Calculated properties

With r²SCAN+rVV10, we obtain for tetragonal P42/nmc Hf0.5Zr0.5O2 with Zn substituting 3.12% of the cation sites and charge-compensating vacancies on 1.56% of the O sites (lattice-matched to the polar phase's (111) plane under 0% biaxial strain, own minimum-energy orientation, cation disorder from a single Zr16Hf15ZnO63 SQS) an effective coordination number of Zn of 3.6, a mean Zn bond length of 1.966 angstrom, an effective coordination number of Hf of 6.5, a mean Hf bond length of 2.130 angstrom, an effective coordination number of Zr of 6.6 and a mean Zr bond length of 2.151 angstrom.